## aluminum nitride, S–Ca complex (S_N–Ca_Al), charge 0, atom: S with 3 Al at 2.18 Å and 1 Ca at 2.47 Å, part of the defect
DFT (r2SCAN) results
ground-state Bader charge of S: -1.62 e